Calculated properties

LAK on r2SCAN geometries predicts that an O atom (bonded to 1 In, 1 Ga and 1 Zn; 3.18 Å from the defect) at an O vacancy holding one H (charge +1; as H on metal; the missing O was bonded to 2 In and 1 Ga; nearest metals Ga at 1.8 Å, In at 2.3 Å, In at 2.4 Å, Ga at 3.3 Å and In at 3.4 Å) in reduced-density amorphous InGaZnO4 (ρ = 5.24 g cm⁻³) (remark: such values missed their lab check; a learned potential made the glass) has a quadrupole coupling C_Q of ¹⁷O of 4.87 MHz.